Simulation summary

Crystal & Case & Theory & Strain component in the direction normal to (0001) [%] \\
\hline
calcite-type aluminium orthoborate & -1.5% biaxial strain parallel to (0001) & PBEsol & 0.890 \\